Calculated properties

| Formula | Symmetry | System | Theory | Remark | Result | experimental value |
|---|---|---|---|---|---|---|
| GaP (gallium phosphide) | R3̄m, #166 | (0001) slab, thickness t = 6.3 Å | HSE06@PBE | - | calculated band gap 2.21 eV | GaP (F-43m): band gap 2.3 eV (p-type) |
| anti-NiAs-type niobium nitride | - | (101̄0) slab, thickness t = 10.2 Å | PBE | - | workfunction 3.51 eV | NbN (phase not stated): work function 3.92 eV |
| Ca₂Bi | I4/mmm, #139 | (1 0 0) slab, thickness t = 12.1 Å | PW91 | - | workfunction 3.05 eV | - |
| ordered Sn₀.₅Ge₀.₅Bi₂Te₄ | C2/m, #12 | - | PBE0@PBE | - | calculated minimum direct energy gap 1.196 eV | - |
| CrVO3 | R3c | Mn substituting for V, 1 in 8 | r2SCAN | - | DOS near EF (about ±0.4 eV) 0.240 states/eV per atom; near-EF spin polarization -100 %; total spin moment per cell 6 Bohr magnetons; largest local spin magnetic moment μ_spin 3.697 Bohr magnetons | - |
| Sr2PdO3 | Immm | - | HSE06@PBE | - | calculated band gap 1.94 eV | - |
| LuAl₃ | P6₃/mmc, #194 | (0001) slab, thickness t = 9.2 Å | PET-MAD-S 1.6 (machine-learned potential) | - | surface formation energy 1.30 J m⁻² | - |
| MoSSe | P3̄m1, #164 | 2D form, layer count 1 | r2SCAN | doubtful | ionization potential 6.22 eV | - |
| HfTi3N4 | P4/mmm | C substituting for N (next to 6 Ti), 6.25% C | PBEsol | - | DOS near EF (about ±0.4 eV) 0.399 states/eV per atom | - |
| zircon-type lutetium arsenate | - | neutral arsenic-site vacancy, supercell of 48 atoms | r2SCAN | - | calculated widest band gap in the vicinity of the Fermi level 2.080 eV; calculated ε(lowest unoccupied) − ε(highest occupied) 1.023 eV | - |
| TiNbCN | I4̄m2, #119 | - | PET-MAD-S 1.6 (machine-learned potential) | - | formation energy -1.26 eV/atom | - |
| MnCoPdNi | Pmm2, #25 | (1 1 0) slab, thickness t = 4.2 Å | revPBE | doubtful: it includes the strain energy of another functional's geometry | surface formation energy 1.70 J m⁻² | - |
| ordered Sc₀.₇₅Al₀.₂₅N | C2/m, #12 | (0 1 0) slab, thickness t = 6.2 Å | r2SCAN | - | ionization potential 3.60 eV | - |
| KNa3I4 | Pm-3m | S substituting for I (next to 6 Na), 1 in 16 | optB88-vdW | - | total spin moment per cell 1 Bohr magnetons; largest local spin magnetic moment μ_spin 0.708 Bohr magnetons | - |
| Co3Sn2S2 | R-3m | neutral S vacancy, 28-atom cell | PBE | - | total spin moment per cell 4 Bohr magnetons; largest local spin magnetic moment μ_spin 0.775 Bohr magnetons | - |
| Li₁₆Nb₂N₈O | R3̄, #148 | neutral nitrogen-site vacancy (site 1 of 2), 27-atom supercell, referenced to the pure elements | vdW-DF | - | E_f 4.86 eV | - |
| Ag₂CuSn | Pmn2₁, #31 | (1 0 0) slab, thickness t = 4.6 Å | PBEsol | - | surface formation energy 0.85 J m⁻² | - |
| ordered TiSi₀.₇₅Ge₀.₂₅ | Cmmm, #65 | scandium at the titanium position (site 1 of 2), 12.5% Sc doping | PBE | - | DOS near EF (about ±0.4 eV) 0.665 states/eV per atom | - |
| Ru₂CoPtAl₄ | P4/mmm, #123 | (1 1 0) slab, thickness t = 10.5 Å | PBEsol | - | average nearest-neighbor distance 2.503 Å; distance between the top and bottom atomic planes of the slab 8.618 Å; min. internuclear distance 2.388 Å | - |
| ScAlN2 | I41/amd | (101) surface, 7.7 Å film | RPBE | - | ionization potential 3.20 eV | - |
| ordered Ge₀.₅SiSn₀.₅C | P3m1, #156 | antimony at the germanium position, 1 of 9 replaced | optB88-vdW | - | DOS near EF (about ±0.4 eV) 0.139 states/eV per atom | - |
| WSeTe | P6̄m2, #187 | tantalum at the tungsten position (next to 6 Te), 25% Ta doping | rev-vdW-DF2 | - | unit-cell edge length a 3.423 Å; cell parameter along the c axis 13.73 Å; average bond length at the dopant site (6 nearest neighbors) 2.791 Å; change in cell volume per atom 1.275 % | - |
| Zr2PtNi | Amm2 | - | vdW-DF-cx | - | DOS near EF (about ±0.2 eV) 0.604 states/eV per atom; mean Fermi speed 3.490 10⁵ m/s | - |
| ordered Sc₀.₅In₀.₅N | - | (110)-oriented slab, ~9 Å slab cut parallel to {100} of the cubic parent structure, with Ga occupying the outermost Sc sites | vdW-DF2 | - | workfunction 4.80 eV | - |